[DD-PBE0 on HSE06 geometries] periclase (magnesium oxide), Sc_Mg-V_O complex, charge 0, spin 1/2, about C2v symmetry, nucleus: Mg with 5 O at 2.10 to 2.12 Å, 4.08 Å from the atom with the most spin (remark: the isotropic part lacks core polarization): A_iso(²⁵Mg) = 6.74 MHz, b(²⁵Mg) = (A∥ − a)/2 = 0.28 MHz